DFT results

PET-OMAD-S (machine-learned potential) run on ordered GeSe₀.₅S₁.₅ (Cm) (remark: doubtful: it includes the strain energy of another functional's geometry) finished: energy of mixing ΔE_mix (reference states: GeSe₂ and GeS₂, both in space group Ibam) = 2.515 meV/atom